| formula | space group | system | theory | remark | ionization potential [eV] |
|---|---|---|---|---|---|
| Sb2SSeTe | C2/m | sheet, 3 layers | DFT-LDA | - | 5.00 |
| (010) MgCd2Zn2S5 surface | Cm | 7.9-Å-thick slab | HISS+SOC | - | 7.16 |
| (100) GaAlP2 surface | C2/m | 19.3-Å-thick slab | HSE12s | - | 5.11 |
| (11-20) Na2ZrTeO6 surface | R-3 | 11.1-Å-thick slab | sX-LDA | - | 7.78 |
| (010) MgAg2SiSSe3 surface | Cm | 8.1-Å-thick slab | r2SCAN meta-GGA | - | 5.96 |
| (001) Gd2S3-type Y2O3 surface | - | 12.8-Å-thick slab | HSEsol | - | 5.14 |
| (100) SrO3 surface | Aea2 | 11.7-Å-thick slab | sX-LDA | - | 5.57 |
| (110) AgP3O8 surface | C2/m | 8.2-Å-thick slab | DFT-LDA | - | 6.47 |
| TlHF2 | - | (100) film, about 9 Å thick (on the ordered crystal's own axes) | DFT (PBEsol) | - | 6.85 |
| SnGeSSe | P21/m | atomically thin sheet, 2-layer-thick film | HSE06@PBE | - | 5.01 |
| PVS4 | C2/m | atomically thin sheet, 2-layer-thick film | HSE06+D3(BJ) | doubtful | 6.27 |
| (11-20) OsTlO3 surface | R-3 | 5.4-Å-thick slab | HSE06 hybrid DFT | - | 3.74 |
| (100) B-type Lu2O3 surface | - | 4.5-Å-thick slab | HISS | - | 6.65 |
| CsYbI3 | Pnma | (001) surface, 12.5 Å film | HSE06 hybrid DFT | 4f levels left out | 6.91 |
| (11-20) GaPbIO6 surface | P312 | 7.8-Å-thick slab | HSE06 hybrid DFT | - | 7.99 |
| Al2NP | Pmc21 | (110) surface, 6.0 Å film | DFT-LDA | - | 5.76 |
| (010) Rb2Cu2ZrS4 surface | C2/m | 7.6-Å-thick slab | MVS | - | 4.28 |
| (010) MgHg2Te3 surface | Imm2 | 6.9-Å-thick slab | DFT (PBEsol) | - | 5.41 |
| Ca5S4Se | C2/m | (010) surface, 6.0 Å film | r2SCAN meta-GGA | - | 4.17 |
| (100) Cd2Hg3Te5 surface | Imm2 | 4.6-Å-thick slab | PBEsol+D3 | - | 5.20 |
| SnGeSe4 | C2/c | sheet, 2 layers | rVV10 | - | 5.94 |
| (100) YFeF6 surface | C2/m | 10.5-Å-thick slab | DFT (PBEsol) | - | 8.11 |
| (010) MgCd4SeTe4 surface | Cm | 4.5-Å-thick slab | DFT-LDA | - | 5.77 |
| Rb2NiH4 | - | (100) slab, film thickness ~9 Å, plane indexed on the ordered lattice | HSE06 hybrid DFT | - | 4.47 |